First-principles data

Sr2Ni4InSb3 (P-4m2); r2SCAN meta-GGA; interband ε2 (3 eV): 6.6; interband ε2 (5 eV): 6.6